With r²SCAN, we obtain for CrPt6In (P4/mmm) a logarithmic derivative of the magnetic moment with respect to volume of 0.96 and a bulk modulus of 227 GPa.

Calculations on Co4GeAs3 (Pm) with r²SCAN yield a logarithmic derivative of the magnetic moment with respect to volume of 2.95 and a bulk modulus of 170 GPa.